First-principles data

## HfO2 in Pca21, Lu on Hf's site, net spin 2 μB at charge +1 and 1 μB at charge 0
HSE06 results
remark: the same atoms are lower as another defect; from an extrapolated curve; such values missed their lab check
structural relaxation energy of the q = +1 state from the atomic positions of the q = 0 state: 0.95 eV
Huang–Rhys factor S for relaxation in charge state +1 from the geometry of charge state 0: 30

## amorphous Ga-Zn oxide (Ga:Zn = 1:5), O atom (neighbours Zn at 1.82 Å (which has 3 O), Zn at 2.00 Å (4 O), Zn at 2.06 Å (4 O), Zn at 2.16 Å (4 O); 2.46 Å from the defect) at an O vacancy (charge +2; the missing O was bonded to 4 Zn; nearest metals Zn at 2.1 Å, Zn at 2.3 Å, Zn at 2.3 Å, Zn at 2.4 Å and Zn at 2.9 Å)
LAK on r2SCAN geometries results
remark: such values missed their lab check; a learned potential made the glass
C_Q (e²qQ/h) of ¹⁷O: -1.54 MHz
quadrupole asymmetry parameter η: 0.67

## a-InGaZnO4 model prepared by cooling at 270 K/ps, O atom (bonded to 3 In and 1 Zn; 3.07 Å from the defect) at an O vacancy (charge 0; the missing O was bonded to 2 In, 1 Ga and 1 Zn; nearest metals Ga at 1.6 Å, In at 1.9 Å, Zn at 2.0 Å, In at 2.3 Å and In at 3.6 Å)
r2SCAN results
remark: not checked against measurements; a learned potential made the glass; with the core hole its sign may differ
O 1s binding energy shift without final-state effects, relative to the O average in the defect-free film: -0.22 eV
O 1s binding energy shift in the initial-state approximation, relative to the same atom without the defect: 0.16 eV

## the aqueous cleavage of the Ga-O bond of Ga(OH)2(H2O)-OZn(OH)(H2O)2 (a cluster model of an oxide of In, Ga, Zn or Sn, such as IGZO or ITO) by F⁻, 3 further explicit waters, etchant at 1 mol/L, a path on which the metal first binds the new group
LC-ωPBE-D3(BJ)/SMD//B3LYP-D4 results
remark: this method missed its lab check; the change with temperature is unreliable; the metal has fewer neighbors than in many solids, so may react far more easily than its film; the metal may hold too few waters; ωB97M-V's barriers on metals are below measured ones; forms with a further bridge, which can be much lower, were left out
base-10 logarithm of the per-bond Eyring rate in s⁻¹ at 80 °C and an etchant concentration of 1 mol L⁻¹: 5.9

## the gas-phase ligand exchange Ru(MeCp)2 + AlH3 → RuH(MeCp) + AlH2(MeCp)
ωB97M-V//ωB97X-D3(BJ) results
remark: not checked against measurements
TS enthalpy at 298 K relative to separated reactants (singlet pathway, step 1 of 2): 70.6 kJ mol⁻¹

## perovskite-type SrTiO3 in which calcium replaces 4 of the strontium atoms in 8 formula units, one quasi-random cell, (001) film at 0% biaxial strain, space group Pm
DD-PBE0 on r2SCAN+rVV10 geometries results
remark: not checked against measurements; for one orientation of the dopants
calculated Eg: 3.57 eV

## hydroxylated SiO2(101) in the α-cristobalite phase with 4.9 single (Q³) silanol sites per nm², reaction O-H* + MoO2Cl2 → O-MoO2Cl* + HCl at a full inhibitor layer of (dimethylamino)trimethylsilane (bound by SiMe3(NMe2) + H* → SiC3H9* + C2H7N; 2.5 per nm²), less one molecule per cell,, 1.63 nm² of surface per supercell
optB88-vdW//r2SCAN+rVV10 results
remark: not checked against measurements
transition-state energy referenced to the reactants at infinite separation: 0.01 eV
surface reaction barrier starting from the adsorbed state: 0.82 eV
reaction energy to the adsorbed products, relative to the separated reactants: -0.35 eV
reaction energy from the separated reactants to the separated products: -0.17 eV

## Ta(CH2)(CH3)2Cl2 adsorbed on N-terminated ε-TaN(10-11)
rev-vdW-DF2 results
remark: this method missed its lab check
E_f (vs. Ta(s), CH4(g), HCl(g), H2(g)): -2.82 eV

## reaction Mo(N(CH3)2)4(g) + 2 SiH4(g) → MoSi2(s) + 4 CH3NCH2(g) + 6 H2(g)
r2SCAN+rVV10//rev-vdW-DF2 results
remark: this method missed its lab check, putting depositions too far uphill
reaction energy from total electronic energies: 1.88 eV
ΔG_rxn (200 °C, each gas at 1 bar): -3.29 eV
ΔG_rxn (300 °C, each gas at 1 bar): -4.20 eV
ΔG_rxn (400 °C, each gas at 1 bar): -5.13 eV

## TaP in I4_1md, #109, free-standing 0.49 nm diameter [100] nanowire, wire stoichiometry Ta2P2, 4 atoms in the 1D unit cell, temperature 300 K, axial current flow
RPBE on rescaled r2SCAN geometries results
remark: not checked against measurements; gapped, so only thermal carriers conduct and the value is very unsure
ballistic conductance Gb: 0.150 G₀
ballistic conductance per unit cross-sectional area: 0.0606 ×10¹⁵ S/m²
(G_bal/A)/(G_bal/A)_bulk: 1.20
fraction of bulk conductivity at the same constant scattering time: 0.391

## free-standing ZrO2 slab (parent phase: monoclinic P21/c, orientation: (-101), cation layers: 8), HCl coverage of 1 per 35 Å² on each side
one-shot HSE06 on r2SCAN+rVV10 orbitals and geometries results
remark: not checked against measurements; sensitive to the arrangement of H; the k-mesh can miss a band edge
electron affinity (EA) based on the bulk conduction band edge, averaged over the top and bottom surfaces: 3.57 eV

## otherwise clean Ge(001)-2×1 with an in-plane strain of +1.5%, reaction SiH2* → SiH* + H* (decomposition of an adsorbed fragment; the group's H moves to a surface Ge atom that is bonded to its site) bridging neighbouring atoms of two dimers in one row (Ge and Ge), slab model with a 2.64 nm² lateral cell
r2SCAN+rVV10 results
remark: not checked against measurements
reaction energy to the product at the most stable site found: -0.38 eV

## one Pb atom on free-standing monolayer 1H-MoS2 with one S vacancy in the upper face, at the transition state for passing through
r2SCAN+rVV10 results
height above the mid-plane of the sheet: -1.61 angstrom
Pb Bader charge: 0.57 e
m_Hirshfeld(Pb): 0.00 Bohr magnetons
total magnetic moment: 0 Bohr magnetons
d_min(Pb–S): 2.31 angstrom
d_min(Pb–Mo): 2.55 angstrom

## amorphous In-Ga-Zn-O (In:Ga:Zn = 3:1:2), Ga atom (bonded to 4 O at 1.83 to 1.86 Å), pristine structure from quench run 1
LAK on r2SCAN geometries results
remark: such values missed their lab check; a learned potential made the glass
⁷¹Ga QCC (C_Q): -11.0 MHz

## amorphous Si3N4 bearing 4.3 NH2 groups and 4.3 NH groups per square nanometer, reacted HBr (split into Br (with no bond to the surface) and H (on N)), adsorbate coverage of 0.86 per nm²
r2SCAN on r2SCAN+rVV10 geometries results
remark: one small patch, and a learned potential made the glass; the surface is metastable, as it has a lower form; other products may be lower
adsorbate-induced vacuum level shift relative to the adsorbate-free surface: 1.41 eV

## atomic N on the Al-terminated θ-CuAl2(001) surface, N at 1.4 at./nm², strongest binding site
rev-vdW-DF2 results
N vibrational frequency (lowest of three modes, frozen lattice): 458 1/cm
ν_mid(N) (middle of 3 modes, fixed host): 516 1/cm
highest of the three vibrational frequencies of N (host atoms fixed): 596 1/cm